First-principles data

Nd2O2Te (space group I4/mmm) / r2SCAN+rVV10 / density 7.07 g/cm³
gallium zirconium chloride (GaZrCl) (space group P4/nmm) / r2SCAN+rVV10 / density 5.66 g/cm³ / cohesive energy 4.50 eV/atom / states at Fermi level 0.293 per eV per atom